- In₇Se₁₀ in #155: r2SCAN+rVV10 energy above the ground-state hull 10 meV/atom, cohesive energy E_c 3.34 eV/atom, crystal density 5.28 g/cc
- V4P3 in C2/m: r²SCAN resistivity–mean free path product along the worst axis 33.3 ×10⁻¹⁶ Ω m²
- Co₂NRuZn in #123: r²SCAN hyperbolic bandwidth 0.00 eV, avg. Im ε_inter for λ from 800 to 2500 nm 42
- IrPdSi₂Y in #119: r²SCAN interband part of Im ε(ω) at a photon energy of 0.5 eV 65, interband part of Im ε(ω) at a photon energy of 0.75 eV 44, interband part of Im ε(ω) at a photon energy of 1 eV 30, interband part of Im ε(ω) at a photon energy of 1.25 eV 30, interband part of Im ε(ω) at a photon energy of 1.5 eV 25, interband part of Im ε(ω) at a photon energy of 2 eV 15
- AlScSn in #63: r²SCAN occupation n_5p per Sn atom 3.0, normalized first moment of the occupied Sn 5p projected density of states about E_F -2.88 eV
- Sr10CoFe4Mo5O30 in P1: HSE computed bandgap energy 0.91 eV
- B₂CoV₂ in #127: r²SCAN C_abs/V of a small sphere in water (400–700 nm) 11 μm²/μm³, C_abs/V of a small sphere in water (700–1350 nm) 3.8 μm²/μm³
- Al₄In₃MgSr₂ in #115: r²SCAN real dielectric function ε_1(633 nm) 1.4, imaginary permittivity ε″ at 633 nm 35
- Cl₄H₂Ra in #70: HSE computed minimum direct band gap 6.85 eV, computed energy gap including spin-orbit interaction 6.81 eV, computed smallest direct gap including spin–orbit coupling (SOC) 6.81 eV
- InNiPt₂ in #123: r²SCAN site-projected magnetic moment of Pt 0.12 μB, site-projected magnetic moment of Ni 0.71 μB
- Cs₂F₁₀H₄Pt in #14: r²SCAN volume per atom 15.0 Å^3/atom
- O₃Pb₂Tl₂ in #15: HSE computed minimum direct band gap 2.17 eV, computed energy gap including spin-orbit interaction 1.91 eV, computed smallest direct gap including spin–orbit coupling (SOC) 2.14 eV
- Br₂H₂O₂PbSr in #8: r²SCAN occupation n_6s per Pb atom 1.9, VBM-referenced center of mass of the occupied Pb 6s partial DOS -5.59 eV, occupation n_6p per Pb atom 1.0, VBM-referenced center of mass of the occupied Pb 6p partial DOS -2.46 eV, occupation n_2p per O atom 5.1, VBM-referenced center of mass of the occupied O 2p partial DOS -2.85 eV
- P₃S₂Sc₆Se in #12: r²SCAN C_abs/V of a small sphere in water (400–700 nm) 12 μm²/μm³, C_abs/V of a small sphere in water (700–1350 nm) 19 μm²/μm³
- RbTl2In3Cl6 in C2/m: r2SCAN+rVV10 shifted to the HSE06 gap static index of refraction (electronic only) 2.08, high-frequency dielectric constant ε_∞ 4.32, 589 nm refractive index 2.20, birefringence Δn at long wavelengths 0.002, birefringence at a wavelength of 589 nm 0.004, Abbe number (ν_d) 10
- Cu₂La₂Si in #65: r²SCAN average Bader charge of La 1.34 e, average Bader charge of Cu -0.68 e, average Bader charge of Si -1.31 e
- O₁₀Pa₄Sr in #139: r²SCAN PDOS(E_F) of strontium 4d orbitals per eV per atom of Sr 0.078, PDOS(E_F) of protactinium 6d orbitals per eV per atom of Pa 0.056, PDOS(E_F) of protactinium 5f orbitals per eV per atom of Pa 1.14, PDOS(E_F) of oxygen 2p orbitals per eV per atom of O 0.015
- YMgZnGa in F-43m: r²SCAN interband part of Im ε(ω) at a photon energy of 0.5 eV 68, interband part of Im ε(ω) at a photon energy of 0.75 eV 90, interband part of Im ε(ω) at a photon energy of 1 eV 58, interband part of Im ε(ω) at a photon energy of 1.25 eV 22, interband part of Im ε(ω) at a photon energy of 1.5 eV 13, interband part of Im ε(ω) at a photon energy of 2 eV 26
- Ba₂In₃SnZn₄ in #115: r²SCAN C_abs/V of a small sphere in water (400–700 nm) 15 μm²/μm³, C_abs/V of a small sphere in water (700–1350 nm) 6.7 μm²/μm³
- MgNbO₆Ta in #18: r²SCAN average Bader charge of Mg 1.78 e, average Bader charge of Ta 3.01 e, average Bader charge of Nb 2.86 e, average Bader charge of O -1.27 e
- CaScSe2 in P4/nmm: r²SCAN V_zz(Ca) 1.82 ×10²¹ V/m², Ca quadrupolar asymmetry parameter η_Q 0.00, magnitude of e²qQ/h at the Ca site 1.79 MHz, highest NQR transition frequency for Ca 0.385 MHz, V_zz(Sc) -1.82 ×10²¹ V/m², Sc quadrupolar asymmetry parameter η_Q 0.00
- NaBiCu2F8 in I422: r²SCAN ab-plane hole mass 29 m_e
- Au₂Ba₅O₂ in #12: r2SCAN+rVV10 perceptual lightness L* 66, redness (a*) 6, b* 47, C* value in CIELAB color space 47
- GeMg₆Sn₂ in #164: HSE computed bandgap energy 0.32 eV
- As₄Hf₂Ni₃PdTi in #6: r²SCAN Fermi-level density of states g(E_F) in the presence of SOC 0.13 per eV per atom
- Ba₃Pd₃Zn in #12: r²SCAN occupation n_5p per Ba atom 6.0, normalized first moment of the occupied Ba 5p projected density of states about E_F -13.97 eV, occupation n_4d per Pd atom 9.7, normalized first moment of the occupied Pd 4d projected density of states about E_F -2.67 eV, occupation n_3d per Zn atom 10, normalized first moment of the occupied Zn 3d projected density of states about E_F -7.29 eV
- AgAu9In2 in P4/mmm: r²SCAN shear modulus 14.7 GPa, E-modulus 42.6 GPa, Poisson's ratio 0.45, crystal density 16.2 g/cc, hydrostatic bulk modulus 132 GPa, A_U 0.69
- Ba₄O₁₀U₃ in #5: r2SCAN+U shifted to the HSE06 gap static index of refraction (electronic only) 2.09, high-frequency dielectric constant ε_∞ 4.35, 589 nm refractive index 2.30, birefringence Δn at long wavelengths 0.006, birefringence at a wavelength of 589 nm 0.121, threshold energy for direct absorption of 1 per micrometer 2.10 eV
- Ba₃F₁₀Nb in #63: r²SCAN total magnetic moment per atom 0.07 Bohr magnetons per atom
- K₃O₉Pu₂Sr in #8: r2SCAN shifted to the HSE06 gap computed optical absorption onset relative to E_g 0.18 eV, threshold energy for direct absorption of 10 per micrometer 3.03 eV, 589 nm absorption coefficient due to k-conserving transitions 0.00 per μm, photovoltaic efficiency limit of a 0.5 μm film from direct optical transitions 8.9 %
- CaNi3Ge2 in P63/mmc: r²SCAN interband part of Im ε(ω) at a photon energy of 0.5 eV 31, interband part of Im ε(ω) at a photon energy of 0.75 eV 16, interband part of Im ε(ω) at a photon energy of 1 eV 16, interband part of Im ε(ω) at a photon energy of 1.25 eV 14, interband part of Im ε(ω) at a photon energy of 1.5 eV 13, interband part of Im ε(ω) at a photon energy of 2 eV 11
- KNaPaTe₃ in #11: HSE computed bandgap energy 1.95 eV